First-principles data

* Ti4GeN3 (space group P63/mmc): BEEF-vdW density of states within about 0.4 eV of the Fermi level 0.481 states/eV per atom
* Al6IrLa (space group #123), Zn_Al (9-fold site), 1 in 24: r²SCAN density of states within about 0.4 eV of the Fermi level 0.316 states/eV per atom
* Al4AuRu3 (space group #47), Si_Al (next to 6 Al and 8 Ru), 1 in 16: HSE density of states within about 0.4 eV of the Fermi level 0.135 states/eV per atom
* rock-salt TaC (space group Fm-3m), Al substituting for Ta, 1 in 16: GGA-PBEsol density of states within about 0.4 eV of the Fermi level 0.321 states/eV per atom
* NiRu2TiSi2 (space group #99): r²SCAN density of states within about 0.4 eV of the Fermi level 0.578 states/eV per atom
* AgPtSc (space group #129), V_Ag⁰, 24-atom cell: GGA-PBEsol density of states within about 0.4 eV of the Fermi level 0.535 states/eV per atom
* CsCl-type CoSi: r²SCAN density of states within about 0.4 eV of the Fermi level 0.493 states/eV per atom, spin polarisation near the Fermi level -63.47 %, largest spin moment on one atom 0.963 μB
* Sc3Co8Sn (space group P3m1): r²SCAN+rVV10 density of states within about 0.4 eV of the Fermi level 0.859 states/eV per atom, spin polarisation near the Fermi level -57.04 %, largest spin moment on one atom 1.820 μB
* Al4Ba7Ge9 (space group #42), V_Ba⁰ (13-fold site), 40-atom cell: GGA-PBEsol density of states within about 0.4 eV of the Fermi level 0.345 states/eV per atom
* PdPt14W (space group #123), V_Pt⁰ (site 1 of 5), 32-atom cell: r²SCAN density of states within about 0.4 eV of the Fermi level 1.150 states/eV per atom
* Mo2CrCN2 (space group #187), S_N, 1 in 8: optB88-vdW (remark: doubtful) density of states within about 0.4 eV of the Fermi level 0.527 states/eV per atom, spin polarisation near the Fermi level 4.91 %, net spin moment of the cell 0.993 μB, largest spin moment on one atom 2.243 μB
* SrCa3Ag4 (space group Pmm2): TASK density of states within about 0.4 eV of the Fermi level 0.495 states/eV per atom
* GaNi2Mg3 (space group #227), Ge_Ga, 1 in 4: LDA density of states within about 0.4 eV of the Fermi level 0.443 states/eV per atom
* Ni4Pt5Co (space group #123): TM density of states within about 0.4 eV of the Fermi level 1.209 states/eV per atom, spin polarisation near the Fermi level -43.36 %, largest spin moment on one atom 1.959 μB
* Cu2Ag3 (space group #166), Pt_Ag (next to 12 Ag), 1 in 21: GGA-PBEsol density of states within about 0.4 eV of the Fermi level 0.284 states/eV per atom
* Pd3Sb2S2 (space group #199), Pd_Sb⁰, 28-atom cell: r²SCAN+SOC (remark: doubtful: the cells may differ in a second way, such as a distortion that only some of them made, so their differences needn't come from the stated change) density of states within about 0.4 eV of the Fermi level 0.328 states/eV per atom
* Pd3Au2In2 (space group R-3m), Hg substituting for Au, 1 in 8: r²SCAN density of states within about 0.4 eV of the Fermi level 0.329 states/eV per atom
* AlPtRuMo5 (space group #25), Pd_Pt, 1 in 4: r²SCAN+rVV10 density of states within about 0.4 eV of the Fermi level 0.580 states/eV per atom
* ordered Sc2Se0.5Te2.5 (space group #12), Bi_Se, 1 in 4: GGA-PBEsol (remark: doubtful: it relaxed to a cell whose proportions differ from the given one's by over 8%) density of states within about 0.4 eV of the Fermi level 0.272 states/eV per atom
* Al4GaSe7 (space group #31), V_Al⁰ (site 1 of 2), 24-atom cell: HISS (remark: doubtful: the average over energy may be far from the value at the Fermi level itself, and can even change the other way) density of states within about 0.4 eV of the Fermi level 0.118 states/eV per atom
* Zr3Hf3B3N2 (space group #8): HSE density of states within about 0.4 eV of the Fermi level 0.252 states/eV per atom
* Ni4PtHf (space group #216), Hf_Ni⁰, 24-atom cell: LDA density of states within about 0.4 eV of the Fermi level 0.922 states/eV per atom
* CuNi2Co7 (space group #156): LDA density of states within about 0.4 eV of the Fermi level 1.090 states/eV per atom, spin polarisation near the Fermi level -49.80 %, largest spin moment on one atom 1.556 μB
* Mo3V4Ti (space group #123): r²SCAN+SOC density of states within about 0.4 eV of the Fermi level 1.209 states/eV per atom
* Cr4MoHf (space group #216), Zr_Hf, 1 in 4: BEEF-vdW density of states within about 0.4 eV of the Fermi level 1.147 states/eV per atom
* AgPd5Si (space group #123): rev-vdW-DF2 density of states within about 0.4 eV of the Fermi level 0.556 states/eV per atom
* Mo2V2S5Te3 (space group P3m1), neutral Te vacancy (site 1 of 3), 36-atom cell: r²SCAN density of states within about 0.4 eV of the Fermi level 0.334 states/eV per atom, spin polarisation near the Fermi level -2.06 %, net spin moment of the cell 6.02 μB, largest spin moment on one atom 1.148 μB
* Cu3Au-type Ir3Nb, Co_Ir, 8.33% Co: r²SCAN density of states within about 0.4 eV of the Fermi level 0.404 states/eV per atom
* VNb7 (space group #139), Vac_V⁰, 32-atom cell: HSE density of states within about 0.4 eV of the Fermi level 1.169 states/eV per atom
* IrRuMoO6 (space group #156), H_i⁰, 36-atom cell: GGA-PBEsol density of states within about 0.4 eV of the Fermi level 0.301 states/eV per atom, spin polarisation near the Fermi level -2.75 %, net spin moment of the cell 7.545 μB, largest spin moment on one atom 1.255 μB
* Hf2Cr3Si (space group P63/mmc), Y substituting for Hf, 8.33% Y: r²SCAN density of states within about 0.4 eV of the Fermi level 0.904 states/eV per atom
* W3NbSi8 (space group #123), Sb_Si (site 4 of 4), 1 in 32: r²SCAN-L density of states within about 0.4 eV of the Fermi level 0.197 states/eV per atom